DFT results

r²SCAN+rVV10 run on a free-standing (0001) film of 7 cation layers cut from wurtzite (P63mc) ZnO, 2×2 cell, with 2 × (OH⁻ added on the positive face and H⁺ added on the negative face), doped with 1 In for Zn and 1 N for O per 36 Å² cell, dopants in the outermost cation layer at the polarization's positive face (remark: not checked against measurements) finished: shortest indium–nitrogen distance = 2.25 Å, mean change of the bond vectors well away from the dopants = 0.01 Å